[r2SCAN+rVV10] single-layer In2Te3 with an α-In2Se3-type structure, saddle point of whole-cell coherent switching, frozen lattice (remark: not checked against measurements): shortest In-Te distance (In with 6 neighbors) = 2.84 Å, longest In-Te distance (In with 6 neighbors) = 3.67 Å